DFT results

1. CuPd₇As₂ in I4/mmm: DFT-r2SCAN lattice constant a 3.973 Å, lattice constant c 19.87 Å
2. AlIn₃As₂Sb₂ in R3m, In-site Mg (Mg_In) (next to 4 Sb), with 16.7% magnesium: DFT-r2SCAN lattice constant a 4.341 Å, lattice constant c 44.11 Å, mean distance from the doped site to its 4 nearest neighbours 2.809 Å, change in volume per atom -1.089 %
3. Ba2Zn in I4/mmm, Ag substituting for Zn, 1 in 9: DFT-r2SCAN lattice constant a 4.145 Å, lattice constant c 15.26 Å, mean distance from the doped site to its 8 nearest neighbours 3.508 Å, change in volume per atom 0.060 %
4. In5AlP3As3 in P1, Sb substituting for P (site 3 of 3), 1 in 6: DFT-r2SCAN lattice constant a 4.222 Å, lattice constant b 6.930 Å, lattice constant c 11.19 Å, mean distance from the doped site to its 4 nearest neighbours 2.716 Å, change in volume per atom 2.828 %